Titanium on a ruthenium site at an I2-type (0001) stacking fault in elemental ruthenium (P63/mmc, #194) was studied in PBEsol on r²SCAN geometries (remark: not checked against measurements), where its segregation energy at the site closest to the fault plane (negative = bound) equals -0.241 eV.